First-principles data

According to HSE06 with spin–orbit coupling, holes in Cu₂GeS₄Sr (space group P3₂21) has a Seebeck coefficient at 900 K and a carrier concentration of 1e+18 cm⁻³ of 668 uV/K, a Seebeck coefficient at 900 K and a carrier concentration of 1e+19 cm⁻³ of 470 uV/K, a Seebeck coefficient at 900 K and a carrier concentration of 1e+20 cm⁻³ of 277 uV/K and a Seebeck coefficient at 900 K and a carrier concentration of 1e+21 cm⁻³ of 117 uV/K.
According to HSE06 with spin–orbit coupling, holes in rhombohedral Bi₂Se₃ (space group R3̄m) has a maximum PF/τ at 300 K of 17 ×10¹⁰ W/(m K² s), a maximum PF/τ at 600 K of 38 ×10¹⁰ W/(m K² s) and a maximum PF/τ at 900 K of 67 ×10¹⁰ W/(m K² s).
At the r²SCAN level, breyite (CaSiO3) (space group P-1) (at 600 K) shows a wavenumber below which vibrational modes carry 50% of the heat current of 70 cm⁻¹ and a wavenumber below which vibrational modes carry 90% of the heat current of 263 cm⁻¹.
At the r²SCAN level, ScAg4 (space group I4/m) shows an electrical resistivity along the a axis at 300 K of 10 micro-ohm cm and an electrical resistivity along the c axis at 300 K of 9.5 micro-ohm cm.